crystal & symmetry & system & method & remark & result \\
\hline
a regular Hf-O bond near the interface of amorphous HfO2 on amorphous SiO2 & - & 2.1 Å into the amorphous HfO2 from interface 1, total charge 0, reaction: among the atoms of Hf-O + H2O, a step that breaks Hf-O, Hf-O, Hf-O and O-H and forms Hf-O, Hf-O, Hf-O, Hf-O, Hf-O and O-H & HSE06 & one path at one site in one model; not checked against measurements & reaction energy (final less initial state) 1.50 eV \\
a-SiO$_2$ on ($\bar{2}$01)-oriented β-Ga$_2$O$_3$ & - & Ga atom (bonded to 6 O at 1.94 to 2.06 Å; 7.0 Å into the β-Ga2O3 from the interface) in a stack & PBEsol ΔSCF on HSE06 geometries & atoms' shifts narrowly missed their lab check; one small model of the interface & core-level Ga 2p binding-energy shift (relative to the mean line inside the β-Ga2O3) -0.03 eV; initial-state part of the Ga 2p shift (relative to the mean line inside the β-Ga2O3) -0.08 eV; final-state (screening) part of the Ga 2p shift (relative to the mean line inside the β-Ga2O3) 0.05 eV \\
the reaction SiBrCl2* → SiCl2* + Br* on Si-terminated tetragonal WSi2(112) & - & - & rev-vdW-DF2 & this method missed its lab check; the saddle is mainly another motion than the bond's breaking & activation barrier from the adsorbed reactant 0.16 eV \\
reaction 5 Al(N(CH3)2)3(g) + TiCpCl3(g) → TiAl2(s) + 3 AlCl(g) + 15 CH3NCH2(g) + 5/2 C2H2(g) + 15/2 H2(g) & - & - & optB88-vdW//rev-vdW-DF2 & this method missed its lab check, putting depositions too far uphill & electronic reaction energy 32.04 eV; reaction free energy with each gas at 1 bar (200 °C) 12.96 eV; reaction free energy with each gas at 1 bar (300 °C) 9.61 eV; reaction free energy with each gas at 1 bar (400 °C) 6.25 eV \\
NH$_2$/IrAl(110), Al/Ir-terminated surface & - & simulation cell of 1.02 nm² in the surface plane & r2SCAN+rVV10//rev-vdW-DF2 & not checked against measurements & mean formation energy per adsorbate (1.0 per nm², against NH3(g) and H2(g)) -0.60 eV; mean formation energy per adsorbate (3.9 per nm², against NH3(g) and H2(g)) -0.63 eV; mean formation energy per adsorbate (5.9 per nm², against NH3(g) and H2(g)) -0.58 eV; mean formation energy per adsorbate (7.8 per nm², against NH3(g) and H2(g)) -0.57 eV; mean formation energy per adsorbate (8.8 per nm², against NH3(g) and H2(g)) -0.40 eV \\
gas-phase reaction Si(OCH3)3(CH2CH2CH3) + SiH3NHSiH3 → Si(OCH3)2(N(SiH3)2)(CH2CH2CH3) + CH3OH & - & second reactant: a molecular model of an imide bridge; surface modeled: silicon nitride & ωB97M-V//ωB97X-D3(BJ) & not checked against measurements & activation enthalpy at 298 K (from separated reactants, singlet path) 124.0 kJ/mol \\
one Pt atom on free-standing graphene with a six-atom hole (one ring) & - & - & RPBE on r2SCAN+rVV10 geometries & the same calculation in r2SCAN+rVV10 missed its lab check & binding energy (at its deepest site, against the free atom, positive if bound) 8.01 eV; energy relative to an adatom on the pristine sheet (at its deepest site) -6.92 eV \\
dissociative ionization of gaseous AsH$_2$I into AsHI + H⁺ + 2 e⁻ by electron impact & - & - & B2GP-PLYP-D3(BJ)//ωB97X-D3(BJ) & not checked against measurements & thermochemical threshold energy at 0 K 16.41 eV \\
α-quartz SiO$_2$(0001) with a geminal silanol density of 9.7 nm⁻² & - & etch step (*O)SiF3 + PF5(g) → *OPF4 + SiF4(g) (PF5 breaking the last Si-O back bond; once the site has reacted with 1 HF), periodic slab with a lateral area of 1.44 nm² & HSE06-D3(BJ)//r2SCAN+rVV10 with a ωB97M-V cluster correction & not checked against measurements; other bonds change too & reaction energy (from the separated reactants to the separated products) -0.22 eV; reaction energy (from the separated reactants to the adsorbed products, before desorption) 1.76 eV \\
hexagonal AlN & P6$_3$mc & N PKA, B4 (wurtzite) structure, knock-on atom with 4 bonds to Al, 192-atom box at 0 K, knock-on direction [-0.79 -0.21 1 -0.34], 40° from aiming at a first neighbour, Al atom at forward distance 1.5 Å and lateral offset 1.2 Å, one simulation with 29.7 eV initial kinetic energy & r2SCAN molecular dynamics & - & potential energy over the perfect crystal's (at 26.51 fs) 16.04 eV; potential energy over the perfect crystal's (at 38.72 fs) 21.43 eV; potential energy over the perfect crystal's (at 58.17 fs) 23.76 eV; potential energy over the perfect crystal's (at 86.35 fs) 19.08 eV; potential energy over the perfect crystal's (at 131.71 fs) 19.93 eV; potential energy over the perfect crystal's (at 196.92 fs) 17.18 eV \\
Sc-doped wurtzite AlN with Sc on 50% of cation sites, filling adjacent (0001) planes one after another & - & Al$_{24}$Sc$_{24}$N$_{48}$ supercell, cell shape and volume relaxed to zero stress & r2SCAN+rVV10 & this method missed its lab check & optical permittivity perpendicular to c 5.39; optical permittivity along c 5.33 \\
CH$_2$OH(ads) → CH$_2$(ads) + OH(ads) on C49-TiSi$_2$(021) (Si termination, a < c < b) & - & - & rev-vdW-DF2 & not checked against measurements & reaction energy (each species adsorbed separately) -1.22 eV \\
amorphous indium gallium zinc oxide with an atomic ratio of In:Ga:Zn = 1:1:4 & - & O atom (bonded to 1 In and 2 Zn; to 1 In and 3 Zn without the defect; 3.71 Å from the defect) at interstitial H (charge -1; as a hydroxyl; nearest metals Ga at 2.5 Å, In at 2.5 Å, In at 2.6 Å, In at 2.7 Å and Zn at 2.8 Å) & r2SCAN & such values missed their lab check; a learned potential made the glass; it may ionize in a larger cell; metals trap two of the electrons, and in HSE06 such forms are almost never as stable as charge +1; includes a lasting rearrangement of the glass & quadrupole coupling C_Q of ¹⁷O 3.00 MHz; field-gradient asymmetry η 0.37 \\
Co-substituted polar orthorhombic ZrO$_2$ with Co on 6.25% of cation sites and 3.12% of the O sites vacant to compensate it & - & relaxed lattice parameters and positions (zero stress), one Zr$_{30}$Co$_2$O$_{62}$ SQS, no configurational averaging & HSE06 & not checked against measurements & Hill bulk modulus 190 GPa; Hill shear modulus 93 GPa \\
breaking of the In-Sb bond in a cluster model of InSb, InCl$_2$(H$_2$O)-SbH$_2$, on reaction with HCl in the aqueous phase & - & pathway with the new ligand coordinating to the metal first, 3 additional explicit waters, preformed etchant complex at 1 mol/L & ωB97M-V/SMD//B3LYP-D4 & this method missed its lab check; includes the metal's uptake of water; the metal may hold too few waters & electronic energy of the product complex relative to the separated reactants -49.5 kJ/mol \\
the reaction IrH(PF3)4(g) + 1/2 Si2H6(g) → IrSi(s) + 4 PF3(g) + 2 H2(g) & - & - & CCSD(T) with measured sublimation enthalpies and rev-vdW-DF2's formation energy of the solid & - & reaction enthalpy at 298 K 0.88 eV \\
gas-phase reaction Pd(acnac)2 → Pd(acnac) + acnac & - & acnac: 4-methylamino-3-penten-2-onato & a collision-limit estimate on CCSD(T)//PBE0-D3(BJ) & not checked against measurements & log10 of an upper bound on the high-pressure rate constant in s⁻¹ (200 °C) -19.8; log10 of an upper bound on the high-pressure rate constant in s⁻¹ (300 °C) -12.5; log10 of an upper bound on the high-pressure rate constant in s⁻¹ (400 °C) -7.3 \\
HfO2/SiO2 on Si(001) & - & Si atom (bonded to 1 O at 1.67 Å, 1 C at 1.86 Å and 2 Si at 2.31 to 2.33 Å; bonded to the added C; 0.7 Å into the Si from the Si/SiO2 interface at the channel's upper face) at a Si dangling bond (backed by two Si and one O) with added CH3 (charge 0; 0.2 Å into the amorphous SiO2 from the Si/SiO2 interface at the channel's upper face) in a stack & PBEsol ΔSCF on HSE06 geometries & atoms' shifts narrowly missed their lab check; one small model of the interface; the frozen core made Si's shifts 12% too large in test molecules & core-level Si 2p binding-energy shift (relative to the same atom without the defect) -0.05 eV; initial-state part of the Si 2p shift (relative to the same atom without the defect) -0.02 eV; final-state (screening) part of the Si 2p shift (relative to the same atom without the defect) -0.03 eV \\
amorphous InGaZnO4 of low density (4.75 g/cm³) & - & O atom (neighbours Zn at 1.98 Å (which has 4 O), Zn at 1.98 Å (4 O), In at 2.05 Å (4 O); 2.66 Å from the defect) at interstitial H (charge -1; as H on metal; nearest metals Ga at 1.6 Å, In at 2.3 Å, Zn at 2.7 Å, Ga at 3.0 Å and Ga at 3.0 Å) & LAK on r2SCAN geometries & such values missed their lab check; a learned potential made the glass; usually not the lowest form at this charge; includes a lasting rearrangement of the glass & quadrupole coupling C_Q of ¹⁷O 3.83 MHz; field-gradient asymmetry η 0.51 \\
bare TiN(100) & - & reaction Et2S → C4H9S* + H* (by C-H scission, on the surface's metal atoms; Et2S = diethyl sulfide), 1.16 nm² cell & r2SCAN+rVV10 & this method missed its lab check on barriers & activation barrier (from the adsorbed state) 1.64 eV; transition-state energy (relative to the separated reactants) 0.57 eV \\
aqueous cleavage of the Si-N bond of Si(NH2)2(OH)-NHSiH3 (a cluster model of silicon nitride) by water (helped by acetic acid) & - & 3 additional explicit water molecules, 1 M etchant, associative mechanism & ωB97M-V/SMD//B3LYP-D4 & this method missed its lab check & electronic energy of the reactant complex relative to the separated reactants -60.6 kJ/mol; electronic energy of the first transition state relative to the separated reactants (Si-O forms) -51.9 kJ/mol; electronic energy of the first intermediate relative to the separated reactants (adduct) -61.7 kJ/mol; electronic energy of the second transition state relative to the separated reactants (H transfer) -61.6 kJ/mol; electronic energy of the second intermediate relative to the separated reactants (adduct) -81.4 kJ/mol; electronic energy of the third transition state relative to the separated reactants (2 H transfers) -68.0 kJ/mol \\
Ge-doped Cu(100) (one substitutional Ge in the topmost layer) & - & - & RPBE on rescaled rev-vdW-DF2 geometries & the same calculation in rev-vdW-DF2 missed its lab check on pure metals & substitution energy (Ge taken from solid Ge, Cu returned to solid Cu) -0.47 eV; segregation energy (from the like site 5.4 Å deep, negative if this site is favored) -0.48 eV \\
orthorhombic Rh$_2$Si (111) & Pnma & outer planes as cut: Rh/Rh/Rh/Rh at depths of 0.0/0.2/0.3/0.5 Å, axes: 5.5 × 3.9 × 7.4 Å & rev-vdW-DF2 & not checked against measurements & surface energy (at mid-range chemical potentials) 2.69 J/m²; surface energy (Si-poor limit) 2.55 J/m²; surface energy (Si-rich limit) 2.83 J/m² \\
the reaction W(OH)* → W* + OH* on W(110) & - & - & harmonic transition-state theory on optB88-vdW//rev-vdW-DF2 & the same calculation in rev-vdW-DF2 missed its lab check on barriers & log10 of the forward rate constant in s⁻¹ (200 °C) 3.0; log10 of the forward rate constant in s⁻¹ (300 °C) 4.6; log10 of the forward rate constant in s⁻¹ (400 °C) 5.7; log10 of the backward rate constant in s⁻¹ (300 °C, per site at unit coverages) 7.1 \\